Calculated properties

Within HSE06 on r2SCAN geometries, an O atom (bonded to 1 In, 1 Ga and 1 Zn; 3.68 Å from the defect) at interstitial H (charge +1; as a hydroxyl; nearest metals Ga at 2.3 Å, Zn at 2.6 Å, In at 2.6 Å, Zn at 3.1 Å and Zn at 3.4 Å) in amorphous InGaZnO4 of low density (5.24 g/cm³) (remark: such values missed their lab check; a learned potential made the glass) is found to have a NQCC C_Q for ¹⁷O of 4.89 MHz.